## trigonal ordered SnSe0.5S1.5 (P-3m1, No. 164), two-dimensional (2D) nanosheet, 3L
RPBE+D3 results
ionization energy: 6.34 eV

## ZrTiO4 (C2/m), (100) surface, 12.1 Å film
WC results
ionization energy: 7.36 eV